{"formula": "Cu6Al", "sg": "R-3m", "xc": "HISS", "density of states within about 0.2 eV of the Fermi level [states/eV per atom]": 0.218}
{"formula": "Co5Ga4Al", "sg": "P4/mmm", "case": "(110) surface, 8.0 Å film", "xc": "LDA", "density of states within about 0.2 eV of the Fermi level [states/eV per atom]": 0.802}
{"formula": "Rb2VCl4Br2 (100) surface", "sg": "I4/mmm", "case": "10.6 Å thick film", "xc": "PBEsol", "density of states within about 0.2 eV of the Fermi level [states/eV per atom]": 0.774, "spin polarisation near the Fermi level [%]": 100, "largest spin moment on one atom [μB]": 1.078}
{"formula": "SrFeRhAs2", "sg": "I-4m2", "case": "(100) surface, 4.0 Å film", "xc": "r2SCAN", "remark": "doubtful", "density of states within about 0.2 eV of the Fermi level [states/eV per atom]": 0.578, "spin polarisation near the Fermi level [%]": -34.04}